{"formula": "Cu2GeTe2Se", "sg": "Cmc21", "xc": "r2SCAN meta-GGA", "density [g cm⁻³]": 5.91, "formation energy with respect to competing phases [meV per atom]": 46, "cohesive energy (E_coh) [eV per atom]": 3.27}
{"formula": "YCuAs2", "sg": "P4/nmm", "case": "(102) surface", "xc": "r2SCAN meta-GGA", "surface formation energy [J/m2]": 0.90}
{"formula": "ordered MoAs1.5P0.5", "sg": "Cm, No. 8", "xc": "r2SCAN meta-GGA", "density [g cm⁻³]": 7.59, "formation energy with respect to competing phases [meV per atom]": 39, "cohesive energy (E_coh) [eV per atom]": 4.21, "total density of states (TDOS) at EF [per eV per atom]": 0.26}
{"formula": "Ti5Si4", "sg": "Pnma, No. 62", "xc": "r2SCAN meta-GGA", "minimum plasma energy ħω_p over all directions [eV]": 1.62, "max. eigenvalue of the ωp tensor [eV]": 2.17, "plasma frequency along the a axis [eV]": 1.89, "b-axis plasma frequency [eV]": 1.62, "plasma energy along the c direction [eV]": 2.17, "vF (rms) [10⁵ m/s]": 2.02}
{"formula": "GdCd3", "sg": "P63/mmc, No. 194", "xc": "r2SCAN meta-GGA", "bulk modulus [GPa]": 61}
{"formula": "Ta16C8SbAs7", "sg": "P-6m2, No. 187", "xc": "DFT (PBEsol)", "density [g cm⁻³]": 13.36, "formation energy with respect to competing phases [meV per atom]": 30, "total density of states (TDOS) at EF [per eV per atom]": 0.35}
{"formula": "NiAs2O4", "sg": "P42/mbc, No. 135", "case": "(110) slab, on: cation, u: Ni 5", "xc": "r2SCAN+U with 5 eV on Ni", "ΔE_ads(H2O) at a metal/metalloid cation site [eV]": -0.62, "ΔE_ads(NH3) at a metal/metalloid cation site [eV]": -0.81, "E_ads(H2O) − E_ads(NH3) on a metal or metalloid ion [eV]": 0.19}
{"formula": "LuWN2", "sg": "P63/mmc, No. 194", "case": "neutral N vacancy (V(N)), at the N-rich extreme", "xc": "r2SCAN meta-GGA", "E_form [eV]": 0.33}
{"formula": "La4PtCu3", "sg": "Pmm2, No. 25", "xc": "r2SCAN meta-GGA", "average vacancy-set energy [eV]": 1.24}
{"formula": "orthorhombic perovskite strontium zirconium oxide", "sg": "Pnma, No. 62", "case": "(010) slab", "xc": "band alignment in G0W0 (on r2SCAN's bands)", "remark": "from the mean of two faces 1.6 eV apart; about 1.6 eV more on a face of like energy", "G0W0 ionization potential of the most stable surface [eV]": 6.36, "electron affinity from one-shot GW [eV]": 0.44}
{"formula": "cadmium hafnate", "sg": "Pnma, No. 62", "xc": "DD-r2SCANH with spin-orbit coupling", "lowest direct band-to-band transition energy minus band gap in DD-r2SCANH [eV]": 0.00}
{"formula": "HgCdPCl", "sg": "Pmma, No. 51", "xc": "r2SCAN+rVV10", "elastic shear modulus [GPa]": 11, "modulus of elasticity [GPa]": 29}
{"formula": "ZnH2C4O4", "sg": "C2/c", "case": "V on C's site", "xc": "the study of a defect (r2SCAN, against HSE06's band edges)", "defect formation energy (DFE) with EF at the center of the band gap, under defect-favoring growth conditions [eV]": 2.40}
{"formula": "Sr3Ta2O8", "sg": "C2/c, No. 15", "case": "(11-1) slab", "xc": "r2SCAN meta-GGA", "surface formation energy [J/m2]": 0.62}
{"formula": "B-niobia", "sg": "C2/c, No. 15", "case": "neutral O vacancy (V(O))", "xc": "r2SCAN meta-GGA", "M_tot(with vacancy) − M_tot(pristine) [Bohr magnetons]": 0.54}
{"formula": "Ba3HfTa4O15", "sg": "P4/mbm, No. 127", "case": "(100) slab, against: InP", "xc": "r2SCAN+rVV10", "remark": "a learned potential puts a cut that couldn't be used 0.41 J/m² lower", "ionization potential (semilocal DFT) [eV]": 6.16, "semi-local DFT electron affinity (EA) [eV]": 3.41}
{"formula": "Sc2Ni2In", "sg": "Cmmm, No. 65", "xc": "r2SCAN meta-GGA", "average volume per atom [Å^3/atom]": 17.4}
{"formula": "CaGdTh(PO4)3", "sg": "P1, No. 1", "xc": "r2SCAN+U, at the ground state's structure", "Ce(III) 5d level depth below EC (est.) [eV]": 0.04}
{"formula": "Mg5Cd2In5", "sg": "C2/m, No. 12", "xc": "r2SCAN meta-GGA", "average volume per atom [Å^3/atom]": 22.9}
{"formula": "TiNb2B4", "sg": "Immm, No. 71", "case": "(114) slab", "xc": "DFT (PBEsol)", "WF [eV]": 3.84}
{"formula": "scheelite-type potassium pertechnetate", "xc": "r2SCAN+rVV10", "bulk modulus [GPa]": 30}
{"formula": "GdAlSi", "sg": "I41md, No. 109", "xc": "r2SCAN meta-GGA", "ΔHf [eV per atom]": -0.66}
{"formula": "stibnite antimony(III) sulfide", "case": "(101) slab", "xc": "r2SCAN+rVV10", "surface formation energy [J/m2]": 0.29}
{"formula": "CuAl24B7N32", "sg": "P1, No. 1", "xc": "r2SCAN meta-GGA", "ΔHf [eV per atom]": -1.29}